Within r²SCAN+rVV10, monoclinic (P21/c) HfO2 (clamped to the polar phase's (101) plane at +1% biaxial strain, in its own lowest orientation) (remark: the monoclinic phase is strongly distorted) is found to have an effective coordination number of Hf of 5.8, a mean bond length of Hf of 2.091 Å, an effective coordination number of O of 2.9 and a mean bond length of O of 2.092 Å.